Computed values

[HSE06 on r²SCAN geometries] low-density non-crystalline InGaZnO4 (mass density 5.24 g/cm³), O atom (bonded to 1 In and 2 Ga; 3.10 Å from the defect) at an O vacancy holding two H (charge 0; as two H on metals; the missing O was bonded to 2 In and 2 Zn; nearest metals In at 1.9 Å, In at 2.2 Å, Zn at 2.3 Å, Zn at 2.3 Å and Ga at 3.4 Å) (remark: such values missed their lab check; a learned potential made the glass): quadrupole coupling C_Q of ¹⁷O = 5.27 MHz
[a mean-field microkinetic model on r²SCAN+rVV10//rev-vdW-DF2 (worse than guessing on published processes)] thermal ALD of Ni2Si on Ni-terminated δ-Ni2Si(100) (axes b < a < c) from Ni(iPr-dad)2, then SiH3N(CH3)2, doses: 10 Pa for 2 s then 100 Pa for 10 s, with 5 s purges, iPr-dad: 1,4-diisopropyl-1,4-diazabutadiene (remark: this model missed its lab check; growth from the precursor alone may be false; the model has no sink for the precursor's carbon, so any that stays limits growth; saturation is unsure, as dense layers rebuild the surface; no growth of Ni2Si, with solid C favoured; that may be false, as this functional puts deposition too far uphill): net Ni growth per cycle (100 °C) = 0.00 atoms/nm², net Si growth per cycle (100 °C) = 0.00 atoms/nm², net Ni growth per cycle (200 °C) = 0.00 atoms/nm², net Si growth per cycle (200 °C) = 0.0075 atoms/nm²